Calculated properties

## aluminum nitride, nickel replacing aluminum (Ni_Al), overall spin moment 3 μB when the defect charge is 0, 2 μB when it is -1
r2SCAN + one-dimensional multiphonon theory with HSE06 coupling results
remark: other routes probably dominate; such values missed their lab check badly, and real capture can be far faster
direct nonradiative multiphonon hole capture cross section at room temperature, initial charge state -1: 2.8e-21 cm²

## monoclinic gallium oxide, copper replacing gallium (Cu_Ga), at the Ga site with 6 O neighbors (average distance 2.00 Å), spin moment 2 μB in the 0 charge state and 1 μB in the -1 charge state
HISS + one-dimensional multiphonon theory with HSE06 coupling results
remark: from an extrapolated curve; depends on where the coupling is taken; such values missed their lab check badly, and real capture can be far faster
electron trapping cross-section at room temperature, direct multiphonon mechanism, trap charge 0 before capture: 7.2e-24 cm²